First-principles data

## monoclinic Zn11MgY in C2/m
r²SCAN results
Re εr at 633 nm wavelength: -6.7
imaginary part of the dielectric function at 633 nm: 41

## tetragonal InPd2BaSi in P4/nmm
r²SCAN results
Re εr at 633 nm wavelength: -6.8
imaginary part of the dielectric function at 633 nm: 13

## gamma′-tetrairon nitride in Pm-3m
r²SCAN results
Re εr at 633 nm wavelength: 2.0
imaginary part of the dielectric function at 633 nm: 19

## ThCr2Si2-type Co2NdP2
r²SCAN results
Re εr at 633 nm wavelength: 2.3
imaginary part of the dielectric function at 633 nm: 12